Calculated properties

Q: What does revTPSS give for Cu3NbS4 in P-43m (on the lattice of Cu3VS4)?
A: The mean electron effective mass is 1.23 m_e.